Formula; Case; Theory; Remark; q(EF = E_VBM), GaN [e]; Most stable defect charge when the Fermi energy is at the bottom of the GaN conduction band [e]
near-interface N vacancy in Si₃N₄/GaN(1-100); 1.6 Å into the GaN from interface 2, at a site bonded to 4 Ga; HISS; "one site in one model; shallow levels aren't counted"; 3; -1